Calculated properties

Ge-alloyed polar Pca2₁ ZrO2 with Ge on 6.25% of cation sites (film orientation (111), biaxial strain -1%, alloy model: one Zr30Ge2O64 SQS, domain state: single, tensor axes: 1 = long axis, 3 = P direction from the fluorite reference) was studied in DFT (LDA) (remark: not checked against measurements), where its piezoelectric tensor element e33 equals -2.38 C m⁻², its piezoelectric tensor element e31 equals -1.70 C m⁻², its piezoelectric tensor element e32 equals -2.27 C m⁻², its piezoelectric tensor element e15 equals -0.25 C m⁻² and its piezoelectric tensor element e24 equals 1.00 C m⁻².
the reaction CHCHC* + O* → CCHC* + OH* on Ru(0001) was studied in r2SCAN+rVV10//rev-vdW-DF2 (remark: not checked against measurements), where its reaction energy for separately adsorbed reactants and products equals 0.87 eV.
*CFO → *CF + *O over Rh(211) was studied in harmonic transition-state theory on rev-vdW-DF2 (remark: this method missed its lab check on barriers), where its log10 of the forward rate constant in s⁻¹ at 200 °C equals -0.3, its log10 of the forward rate constant in s⁻¹ at 300 °C equals 1.8, its log10 of the forward rate constant in s⁻¹ at 400 °C equals 3.4 and its log10(k_rev/s⁻¹) at 300 °C, per site at unit coverages equals 1.2.
Within r2SCAN+rVV10, the 180° polarization domain wall on the (010) plane of orthorhombic HfO2 (space group No. 29, Pca2_1) (Pbca-type wall configuration (polar layers in register, tetragonal pattern reversed) at a biaxial strain of -2% across the polar axis) (remark: not checked against measurements) is found to have a wall energy of -78.9 mJ/m², a DW motion barrier for a uniform one-step displacement of the whole wall, O confined to its cation tetrahedron of 520.8 mJ/m², a threshold field Eth for barrierless rigid DW displacement at 0 K, O ions remaining in their cation tetrahedra of 31 MV/cm, a polarisation jump ΔP across the wall, oxygen not leaving its cation tetrahedron of 120.4 μC/cm2 and an interfacial expansion normal to the DW of -4 pm.